{"formula": "wurtzite aluminum nitride", "case": "interstitial cobalt", "xc": "r2SCAN with HSE06 band edges", "remark": "a lower state may be missing; such peaks were too low in GaN", "emission maximum assuming radiative hole capture by a center of charge 0 [eV]": 2.85}
{"formula": "reaction of water with SiH2(SiH3)-F (a cluster model for silicon previously etched with a halogen) that breaks the Si-F bond in aqueous solution", "case": "associative pathway in pure water, 3 extra explicit H2O", "xc": "DLPNO-CCSD(T)/CBS//B3LYP-D4 plus ωB97M-V/SMD solvation", "remark": "this method missed its lab check", "ΔG‡(25 °C, largest rise from reactants or any earlier minimum) [kJ mol⁻¹]": 83.5, "log10(k_Eyring/s⁻¹) per bond at 25 °C in pure water": -1.8}
{"formula": "amorphous In-Ga-Zn-O (In:Ga:Zn = 5:1:6)", "case": "O atom (bonded to 1 In and 3 Zn at 2.01 to 2.17 Å), melt-quench model no. 1, without defects", "xc": "HSE06 on r2SCAN geometries", "remark": "such values missed their lab check; a learned potential made the glass", "¹⁷O NMR quadrupolar coupling parameter C_Q [MHz]": 2.18}
{"formula": "amorphous In-Ga-Zn-O (In:Ga:Zn = 2:1:2)", "case": "O atom (bonded to 2 In and 1 Ga at 1.99 to 2.11 Å), melt-quench model no. 4, without defects", "xc": "LAK on r2SCAN geometries", "remark": "such values missed their lab check; a learned potential made the glass", "¹⁷O NMR quadrupolar coupling parameter C_Q [MHz]": 5.52}
{"formula": "a 2-atom Cu cluster on Cu(100)", "case": "lowest flat-lying form", "xc": "r2SCAN+rVV10", "closest Cu···Cu contact within the cluster [Å]": 2.44, "closest contact with a surface Cu atom [Å]": 2.39, "q_B(cluster) [e]": -0.06, "μ_spin(cluster), Hirshfeld [μ_B]": 0.0, "cluster–substrate binding energy excluding the relaxation of the detached cluster (positive = bound) [eV]": 5.16}
{"formula": "surface dissociation step CoI2* + * → CoI* + I* on Co/Si-terminated CoSi(100)", "xc": "rev-vdW-DF2", "remark": "this method missed its lab check", "forward barrier E_a,fwd, referenced to the adsorbed reactant [eV]": 0.71}
{"formula": "gaseous CrO2H(OiPr)", "case": "name: hydrido(isopropoxo)dioxochromium", "xc": "binary-encounter-Bethe (BEB) theory on Hartree-Fock orbitals with an ωB97M-V threshold", "remark": "not checked against measurements; its ionization threshold is unsure; Hartree-Fock's electronic state may differ from DFT's", "total electron-impact ionization cross section Q_ion(12 eV) [Å²]": 0.126, "total electron-impact ionization cross section Q_ion(15 eV) [Å²]": 0.759, "total electron-impact ionization cross section Q_ion(20 eV) [Å²]": 3.41, "total electron-impact ionization cross section Q_ion(30 eV) [Å²]": 8.05, "total electron-impact ionization cross section Q_ion(50 eV) [Å²]": 12.6, "total electron-impact ionization cross section Q_ion(70 eV) [Å²]": 14.1}
{"formula": "amorphous InGaZnO4 of low density (5.24 g/cm³)", "case": "O atom (bonded to 2 In and 2 Zn at 1.89 to 2.19 Å), defect-free, quenched sample 8", "xc": "r2SCAN with semicore states", "remark": "such values missed their lab check; a learned potential made the glass; the sign means little, as η is near 1", "¹⁷O NMR quadrupolar coupling parameter C_Q [MHz]": 1.57}
{"formula": "tantalum trialuminide (112)", "sg": "I4/mmm, no. 139", "case": "axes: 3.8 × 3.8 × 8.6 Å", "xc": "optB88-vdW//rev-vdW-DF2", "remark": "not checked against measurements", "work function φ [eV]": 4.5, "measured": "Al3Ta (phase not stated): work function 3 eV (1500 K, approximate)"}
{"formula": "(01-12) surface of α-AlF3 at its pentacoordinate site", "case": "ligand transfer F* + SiCl2(CH3)2 → Cl* + SiFCl(CH3)2, which hands Cl to a top Al atom (originally bonded to 5 F), 1.92 nm² surface cell", "xc": "ωB97M-V//r2SCAN+rVV10", "remark": "r2SCAN+rVV10 missed its lab check on barriers; the ligand ends on another atom", "E_a,overall (largest rise from any state to a later one, incl. desorption) [eV]": 1.07}
{"formula": "gaseous NiHCl", "xc": "ωB97M-V//ωB97X-D3(BJ)", "ground-state spin multiplicity": 3}
{"formula": "zincblende gallium arsenide", "sg": "F-43m, no. 216", "case": "arsenic on the gallium site, charge +1, spin 1/2, about Td symmetry, nucleus: As with 3 Ga at 2.47 to 2.48 Å and 1 As at 2.54 Å, with the most spin, mean of 4 alike", "xc": "HSE", "remark": "the isotropic part lacks core polarization; in a test radical the isotropic part was over 25% off the all-electron value", "⁷⁵As hyperfine principal component A_1 (ordered by increasing magnitude) [MHz]": 95.3, "intermediate-magnitude principal value of the ⁷⁵As hyperfine tensor [MHz]": 95.3, "⁷⁵As principal hyperfine coupling constant of largest magnitude [MHz]": 262}